First-principles data

Q: What does r2SCAN+rVV10 on rescaled rev-vdW-DF2 geometries give for indiffusion of atomic fluorine at the aluminum/scandium-terminated Al3Sc(111) surface (1.1 F atoms/nm², from its most stable site up to 2.15 Å deep to that 2.15 to 4.3 Å deep) (remark: not checked against measurements)?
A: The energy barrier for the entire pathway, neglecting zero-point vibrational energy is 0.38 eV.